Computed values

Q: What does DFT (r2SCAN) give for BaGaPt (P2$_{1}$3, No. 198)?
A: The magnetic moment is 0.00 Bohr magnetons per atom.

Q: What does DFT (PBE) give for CsNaAg4Te3 (P4/mmm)?
A: The calculated bandgap is 0.44 eV.